Calculated properties

When CuMoTi (space group P4/nmm) (+1.5% biaxial strain in the (100) plane, other dimensions held) is calculated with TASK, the DOS within ~0.2 eV of EF is 0.464 states/eV per atom.
We ran r²SCAN on NiNbGe (space group P6_3mc) and found that its DOS within ~0.2 eV of EF is 0.537 states/eV per atom, its Drude plasma energy ħω_p averaged over directions is 2.725 eV, its in-plane Drude plasma frequency is 1.369 eV, its c-axis Drude plasma frequency is 4.305 eV, its ρ × λ (directional average) is 21.99 10⁻¹⁶ Ω m² and its resistivity–mean free path product in the basal plane is 79.55 10⁻¹⁶ Ω m².
We ran HISS on ZnCuY (space group Cmcm) and found that its DOS within ~0.2 eV of EF is 0.432 states/eV per atom.
When Mg2Sc2Ag3 (space group R-3m) is calculated with HSE, the DOS within ~0.2 eV of EF is 0.431 states/eV per atom.
We ran HSE on zirconium monoarsenide (space group R3m) and found that its DOS within ~0.2 eV of EF is 0.169 states/eV per atom and its Fermi velocity averaged over the Fermi surface is 3.198 10⁵ m/s.
When Ag3AuNi2 (space group P4/mmm) is calculated with HSE, the DOS within ~0.2 eV of EF is 0.250 states/eV per atom, the spin polarisation of the electronic states near the Fermi level is -5.58 % and the maximum atom-resolved spin moment is 1.040 μB.
When Ti4CuInC2 (space group P-6m2) is calculated with HSE, the DOS within ~0.2 eV of EF is 0.567 states/eV per atom.
We ran r²SCAN on Al3ZnRu2 (space group Cmmm) and found that its DOS within ~0.2 eV of EF is 0.326 states/eV per atom.
We ran r²SCAN+rVV10 on WSTe (space group C2/m) and found that its DOS within ~0.2 eV of EF is 0.311 states/eV per atom.
When infinite-layer NiLaO2 (-3% biaxial strain in the (100) plane) is calculated with r²SCAN, the DOS within ~0.2 eV of EF is 0.123 states/eV per atom, the spin polarisation of the electronic states near the Fermi level is 51.41 % and the maximum atom-resolved spin moment is 0.908 μB.
We ran optB86b-vdW on GeSn6C (space group P3m1) and found that its DOS within ~0.2 eV of EF is 0.348 states/eV per atom.
We ran optB88-vdW on Pt2VS3Se3 (space group P3m1) and found that its DOS within ~0.2 eV of EF is 0.322 states/eV per atom, its spin polarisation of the electronic states near the Fermi level is 68.94 % and its maximum atom-resolved spin moment is 1.339 μB.
We ran optB88-vdW on MoW2 (space group P4/mmm) and found that its DOS within ~0.2 eV of EF is 0.517 states/eV per atom.
When TiHfGaAl (space group Pmmm) is calculated with HSE, the DOS within ~0.2 eV of EF is 0.500 states/eV per atom, the Fermi velocity averaged over the Fermi surface is 5.749 10⁵ m/s, the Voigt–Reuss–Hill shear modulus is 78.14 GPa, the isotropic Young's modulus in the Voigt–Reuss–Hill (VRH) scheme is 192.5 GPa, the Poisson's ratio (Voigt–Reuss–Hill average) is 0.232 and the aggregate compressional wave velocity VP is 5.354 km/s.
We ran GGA-PBEsol on SnGe3 (space group R3m) (+1% biaxial strain in the (0001) plane) and found that its DOS within ~0.2 eV of EF is 0.073 states/eV per atom, its energy difference ΔE with respect to the unstrained lattice is 1.938 meV per atom and its mean in-plane normal stress in the tension-positive convention is 1.271 GPa.
We ran HISS+SOC on La6LuScO2 (space group Fm-3m) (+1% biaxial strain in the (001) plane) and found that its DOS within ~0.2 eV of EF is 0.663 states/eV per atom, its energy difference ΔE with respect to the unstrained lattice is 1.561 meV per atom and its mean in-plane normal stress in the tension-positive convention is 0.890 GPa.
When Ti3HfC2N2 (space group Pmmm) is calculated with GGA-PBEsol, the DOS within ~0.2 eV of EF is 0.284 states/eV per atom, the Voigt–Reuss–Hill shear modulus is 202.2 GPa, the isotropic Young's modulus in the Voigt–Reuss–Hill (VRH) scheme is 486.4 GPa, the Poisson's ratio (Voigt–Reuss–Hill average) is 0.203, the aggregate compressional wave velocity VP is 8.448 km/s and the S-wave velocity of the polycrystalline material is 5.158 km/s.
We ran LDA on Pb2GeSSe5 (space group P3m1) and found that its DOS within ~0.2 eV of EF is 0.514 states/eV per atom.
When Li3PTe4 (space group I-43m) is calculated with GGA-PBEsol, the DOS within ~0.2 eV of EF is 0.183 states/eV per atom, the C11 is 23.45 GPa, the C12 is 27.34 GPa and the C44 is -6.97 GPa.
When HfZr3Zn2 (space group P4mm) is calculated with HSE, the DOS within ~0.2 eV of EF is 0.646 states/eV per atom, the Voigt–Reuss–Hill shear modulus is 60.62 GPa, the isotropic Young's modulus in the Voigt–Reuss–Hill (VRH) scheme is 152.8 GPa, the C11 is 181.7 GPa, the C12 is 48.91 GPa and the C13 is 88.22 GPa.
When IrSr2 (space group Fm-3m) is calculated with r²SCAN, the DOS within ~0.2 eV of EF is 0.887 states/eV per atom, the Fermi velocity averaged over the Fermi surface is 3.568 10⁵ m/s, the Voigt–Reuss–Hill shear modulus is 17.44 GPa, the isotropic Young's modulus in the Voigt–Reuss–Hill (VRH) scheme is 45.90 GPa, the C11 is 92.29 GPa and the C12 is 16.12 GPa.
When RuCa4 (space group Pm-3m) is calculated with HISS, the DOS within ~0.2 eV of EF is 0.501 states/eV per atom.
When Ti2CS (space group R3m) is calculated with r²SCAN (remark: doubtful: the average over energy may be far from the value at the Fermi level itself, and can even change the other way), the DOS within ~0.2 eV of EF is 0.167 states/eV per atom.
We ran HSE on WN (space group Pm-3m) (+2% biaxial strain in the (001) plane, other dimensions held) and found that its DOS within ~0.2 eV of EF is 0.210 states/eV per atom, its energy difference ΔE with respect to the unstrained lattice is 27.28 meV per atom and its mean in-plane normal stress in the tension-positive convention is 18.30 GPa.